Simulation summary

romarchite (SnO), lanthanum on the tin site by r2SCAN+rVV10 -> nearest-neighbour La–O distance, charge state +1 2.34 Å, displacement of La from the lattice site in charge state +1 0.06 Å
a-HfO$_2$ with a surface OH coverage of 6.7 per nm², reaction O-H* + Hf(NMe2)4 → O-Hf(NMe2)3* + HNMe2 (Hf(NMe2)4 = tetrakis(dimethylamido)hafnium) at a full inhibitor layer of aniline (bound by aniline + OH* → C6H6N* + H2O; 4.2 per nm²), cell footprint 1.19 nm², gas pressure set to 10 Pa by transition-state theory on ωB97M-V//r2SCAN+rVV10 (remark: not checked against measurements; a surface atom is drawn up, over an unknown barrier; an unconfirmed saddle; one patch of a glass that a learned potential made; with estimated vibrations) -> log10 of the site-normalized net reaction rate in s⁻¹ at 150 °C, with competing channels neglected -25.6, log10 of the site-normalized net reaction rate in s⁻¹ at 250 °C, with competing channels neglected -21.7, log10 of the site-normalized net reaction rate in s⁻¹ at 350 °C, with competing channels neglected -19.1
an interstitial O2 molecule in amorphous InGaZnO4 of low density (5.24 g/cm³), at a site beside a void where it rests at charge 0 as a triplet O2 molecule, with O bonded to no metal, and O bonded to Zn at 2.40 Å by HSE06 (remark: a learned potential made the glass; not checked against measurements, and a related check on crystals missed; one site in one model) -> transition level ε(0/2-) measured down from the CBM 0.37 eV, transition level ε(0/1-) measured down from the CBM 0.55 eV, transition level ε(1-/2-) measured down from the CBM 0.20 eV
bare (10-10) facet of hexagonal wurtzite ZnO, surface Zn atom (bonded to O, and to 2 N of the adsorbate; 1.5 Å above the adsorbate-free surface's top heavy atom) beside the adsorbed product of the step Hf(NMe2)3* → Hf(NMe2)2* + NMe2* (earlier: Hf(NMe2)4 dissociates at its bond to NMe2), adsorption density 0.75 nm⁻² by r2SCAN ΔSCF on r2SCAN+rVV10 geometries (remark: its lab check passed, but had no case like this; its calibration, in a metal, may not carry over; the product may have lower forms) -> Zn 2p3/2 BE (vs. E$_{vac}$ of the adsorbate-free surface, one-point calibration to experiment) 1027.51 eV
Cu in Fm-3m, interstitial O, under 1 bar each of H2O and H2, if no compound forms by RPBE on rescaled r2SCAN geometries (remark: the same calculation in r2SCAN missed its lab check on heats of solution) -> log₁₀ solubility of O (O/host atomic ratio) at 100 °C -37.8, log₁₀ solubility of O (O/host atomic ratio) at 400 °C -21.8, log₁₀ solubility of O (O/host atomic ratio) at 800 °C -14.3
Ir in Fm-3m, Ti-Ti pair (Ti on Ir's site), 108-site supercell, 3.81 Å apart, on lattice sites 3.85 Å apart, sharing 4 host neighbours by RPBE on rescaled r2SCAN geometries (remark: the same calculation in r2SCAN missed its lab check on indium's pairs in Cu and Ag; the interaction reaches far, so further shells and periodic images may matter) -> binding energy of the complex (positive if association is favoured) -0.065 eV
Sb adatom on a free-standing 1H-NbS$_2$ monolayer containing a single top-layer S vacancy, deposited from above, final relaxed position by rev-vdW-DF2 -> net atomic charge of Sb from Bader analysis 0.45 e, Hirshfeld-partitioned spin magnetization on Sb 0.00 μ_B, total magnetic moment 0 μ_B, distance of closest approach between Sb and Nb atoms 2.94 Å
2H-MoS2 in P63/mmc, interstitial Al by r2SCAN+rVV10 with HSE06 band edges (remark: a further charge may be stable; a charge may not be stable; a lower state may be missing) -> highest stable charge q 3 e
complex of added fluorine and a trivalent silicon center (back-bonded to three C) near the interface in SiO$_2$-covered 4H-SiC(11-20), 0.8 Å into the 4H-SiC from interface 1 by TASK (remark: one site in one model; a lower structure may be missing; the same calculation in HSE06 missed its lab check) -> +1/0 CTL referenced to the 4H-SiC VBM 0.09 eV
In-substituted wurtzite AlN (8.33% of all cation sites) with neighboring c-plane cation layers filled one by one, zero stress, Al$_{44}$In$_4$N$_{48}$ supercell, homogeneous polarization switching via the layered hexagonal phase by LDA (remark: not checked against measurements) -> polarization switching barrier 241.7 meV per formula unit, relative energy of the reversed state (initial state = 0, dopants not redistributed) 0.0 meV per formula unit, c-axis spontaneous polarization, half the polarization change on switching 134.6 μC/cm²
a bilayer of MoSSe (Se-Mo-S from the bottom) on MoSSe (S-Mo-Se from the bottom) in AbA BcB stacking, sites lettered from the bottom, anions in capitals, doped by two symmetric gates, carriers at 300 K, atoms held fixed by LDA (remark: not checked against measurements; rough if the carriers fill a light pocket) -> height of the Fermi level above the top of the valence band at 3×10¹³ holes per square centimeter -43 meV, height of the Fermi level above the top of the valence band at 1×10¹³ holes per square centimeter 6 meV, height of the Fermi level above the top of the valence band at 0.3×10¹³ holes per square centimeter 43 meV, height of the Fermi level above the bottom of the conduction band at 0.3×10¹³ electrons per square centimeter -70 meV, height of the Fermi level above the bottom of the conduction band at 1×10¹³ electrons per square centimeter -36 meV, height of the Fermi level above the bottom of the conduction band at 3×10¹³ electrons per square centimeter -2 meV
Mo in Im-3m, (100) surface, 15.8 Å slab, relaxed in the 1×1 cell, cut between atomic planes 1.58 Å apart by r2SCAN (remark: r2SCAN probably overstates the clean faces' magnetism) -> electron work function 3.8 eV; vs measured: work function 4.4 eV (bcc, single crystal, (100) face, thermionic emission)
gas-phase reaction GaCl2(OiPr) → GaHCl2 + Me2CO by ωB97M-V//PBE0-D3(BJ) (remark: not checked against measurements) -> ΔH$_{rxn}$ at 298 K 88.3 kJ/mol, ΔG$_r$ at 298 K and 1 bar 37 kJ/mol, ΔG$_r$ at 500 K and 1 bar 1 kJ/mol, ΔG$_r$ at 700 K and 1 bar -36 kJ/mol
surface reaction Al(N(CH$_3$)$_2$)3(ads) + TaF$_5$(ads) → Al(N(CH$_3$)$_2$)3F(ads) + TaF$_4$(ads) on Al-terminated Al$_3$Ta(110) by harmonic transition-state theory on RPBE//rev-vdW-DF2 (remark: the barrier may be too low, as DFT didn't follow the whole path) -> common logarithm of the rate constant of the forward reaction in s⁻¹ per site, at 200 °C and unit coverages 5.3, common logarithm of the rate constant of the forward reaction in s⁻¹ per site, at 300 °C and unit coverages 6.7, common logarithm of the rate constant of the forward reaction in s⁻¹ per site, at 400 °C and unit coverages 7.7, log10 k$_b$ (s⁻¹ per site, unit coverages) at 300 °C 7.3
BN in F-43m, vacancy of B next to a vacancy of N, charge +1, spin 1/2, about Cs symmetry, nucleus: N with 4 B at 1.56 to 1.58 Å, 2.44 Å from the atom with the most spin, mean of 2 alike by PBEsol on HSE06 geometries -> ¹⁴N Fermi contact hyperfine constant 5.43 MHz, ¹⁴N dipolar HFCC A$_{dip}$ (A∥ = A$_{iso}$ + 2A_dip) 2.21 MHz, ¹⁴N nuclear quadrupole coupling constant 0.17 MHz, atomic spin population (Voronoi partitioning) 0.035 electrons
Ca and Ge co-doped wurtzite AlN (8.33% and 8.33% of cation sites, respectively), zero stress, one Al$_{40}$Ca$_4$Ge$_4$N$_{48}$ special quasirandom structure (SQS) by HSE06 -> longitudinal bulk acoustic wave velocity along the c axis, open circuit 10.07 km/s
elementary step CHC(O)CHC(C)O* + * → CC(O)CHC(C)O* + H* on Rh(211) by RPBE//rev-vdW-DF2 (remark: not checked against measurements) -> ΔE of reaction with adsorbates at infinite separation -0.63 eV
bare W(110), reaction Mo(NtBu)2(NMe2)2 → Mo(NtBu)(NMe2)2* + NtBu* (Mo(NtBu)2(NMe2)2 = bis(tert-butylimido)bis(dimethylamido)molybdenum) at a full inhibitor layer of butanethiol (bound by BuSH → C4H9* + S* + ½ H2; 2.7 per nm²), 1.48 nm² cell, gas at 10 Pa by transition-state theory on rev-vdW-DF2//r2SCAN+rVV10 (remark: not checked against measurements; from a constrained structure, not a true saddle; the inhibitors move aside, over an unknown barrier; the product can fall back, so it assumes a further step that takes 1 s; with estimated vibrations) -> log10 of the site-normalized net reaction rate in s⁻¹ at 150 °C, with competing channels neglected -34.4, log10 of the site-normalized net reaction rate in s⁻¹ at 250 °C, with competing channels neglected -31.6, log10 of the site-normalized net reaction rate in s⁻¹ at 350 °C, with competing channels neglected -29.7
gas-phase dissociative ionization e⁻ + LiMe → Li⁺ + CH3 + 2 e⁻ by CCSD(T)//ωB97X-D3(BJ) (remark: not checked against measurements) -> 0 K thermochemical threshold energy 7.41 eV
elementary step C$_2$H$_2$* + * → CHC* + H* on Ru(10-11) by harmonic transition-state theory on RPBE//rev-vdW-DF2 -> log10 of the forward rate coefficient in s⁻¹ at 200 °C 7.9, log10 of the forward rate coefficient in s⁻¹ at 300 °C 8.9, log10 of the forward rate coefficient in s⁻¹ at 400 °C 9.6, log10 k$_b$ (s⁻¹ per site, unit coverages) at 300 °C 6.0, log₁₀ of the surface reaction probability per collision from the gas phase at 300 °C 0.0
NH adsorbed on N/Ti-terminated TiN(100) by r2SCAN+rVV10//rev-vdW-DF2 (remark: the same calculation in rev-vdW-DF2 missed its lab check) -> formation energy w.r.t. NH$_3$(g) + H$_2$(g) 0.51 eV
rhenium–gold neutral-atom pair in isolation, lowest state found, φ defined by V(r) = (Z_1Z_2e²/4πε_0r)φ(r) by scalar-relativistic r2SCAN (remark: not checked against measurements; lacks spin-orbit coupling, which matters here) -> V(r)/[Z₁Z₂e²/(4πε₀r)] at a separation of 1.8 Å 0.000141, V(r)/[Z₁Z₂e²/(4πε₀r)] at a separation of 2 Å 1.79e-05, V(r)/[Z₁Z₂e²/(4πε₀r)] at a separation of 2.2 Å -4.32e-05, V(r)/[Z₁Z₂e²/(4πε₀r)] at a separation of 2.4 Å -6.88e-05
diamond-cubic Ge, defect pair of fluorine in an interstitial position and substitutional phosphorus, ground-state configuration in each charge state by HSE06 -> P$_{min}$ (q = 0), lowest principal value of the elastic dipole tensor P$_{ij}$ (P > 0 for expansion) 1.0 eV, P$_2$ (q = 0), elastic dipole tensor eigenvalue with P$_1$ ≤ P$_2$ ≤ P$_3$ (positive for expansion) 1.0 eV, highest principal component of the elastic dipole tensor, P$_{max}$ (charge state 0, positive for expansion of the host) 1.9 eV
aqueous [In(C$_6$H$_4$N$_3$)(H$_2$O)$_6$]²⁺ ion, pentagonal bipyramidal, singlet, ligand bound by 1 ring N; ligand, in any protonation state: benzotriazole by ωB97M-V/SMD//B3LYP-D4 with no outer waters -> HOMO energy level (E$_{HOMO}$) -8.834 eV, LUMO energy (may be a diffuse state) 0.025 eV, continuum solvation energy -972.3 kJ/mol, electric dipole moment μ (centre-of-mass origin) 23.73 D